DFT results

Q: What does r2SCAN meta-GGA give for the 193Ir Mössbauer parameters of Ir₂Y₂Si₂C (space group #12)?
A: The quadrupolar splitting for Ir is -1.58 mm/s, the EFG tensor eigenvalue V_zz for Ir is -9.39 ×10²¹ V/m² and the EFG asymmetry parameter η at the Ir site is 0.76.

Q: What does r2SCAN meta-GGA give for the 197Au Mössbauer spectrum of SrAuZn (space group Pnma)?
A: The quadrupolar splitting for Au is 1.38 mm/s, the EFG tensor eigenvalue V_zz for Au is 13.0 ×10²¹ V/m² and the EFG asymmetry parameter η at the Au site is 0.11.

Q: What does r2SCAN meta-GGA give for the 193Ir Mössbauer parameters of IrRh₂RuLa₈ (space group #10)?
A: The quadrupolar splitting for Ir is 1.86 mm/s, the EFG tensor eigenvalue V_zz for Ir is 12.0 ×10²¹ V/m² and the EFG asymmetry parameter η at the Ir site is 0.06.

Q: What does r2SCAN meta-GGA give for the 193Ir Mössbauer parameters of Pd₃IrSr₂As₄ (space group #115)?
A: The quadrupolar splitting for Ir is -0.85 mm/s, the EFG tensor eigenvalue V_zz for Ir is -5.52 ×10²¹ V/m² and the EFG asymmetry parameter η at the Ir site is 0.00.

Task: estimate the r2SCAN meta-GGA result for the 193Ir Mössbauer spectrum of Ti3RhIr2 (space group P4/mmm).
Answer: quadrupolar splitting for Ir 0.61 mm/s, EFG tensor eigenvalue V_zz for Ir 3.98 ×10²¹ V/m² and EFG asymmetry parameter η at the Ir site 0.00

Task: estimate the r2SCAN+rVV10 result for the 193Ir Mössbauer parameters of IrTiSe₄ (space group #12).
Answer: quadrupolar splitting for Ir 2.26 mm/s, EFG tensor eigenvalue V_zz for Ir 14.6 ×10²¹ V/m² and EFG asymmetry parameter η at the Ir site 0.08

Task: estimate the r2SCAN meta-GGA result for the 197Au Mössbauer parameters of Au₂Pd₅Ti (space group #139).
Answer: quadrupolar splitting for Au 0.38 mm/s, EFG tensor eigenvalue V_zz for Au 3.57 ×10²¹ V/m² and EFG asymmetry parameter η at the Au site 0.00

Task: estimate the r2SCAN+rVV10 result for the 197Au Mössbauer spectrum of ZnAuTe2 (space group I-42d).
Answer: quadrupolar splitting for Au 0.23 mm/s, EFG tensor eigenvalue V_zz for Au 2.15 ×10²¹ V/m² and EFG asymmetry parameter η at the Au site 0.00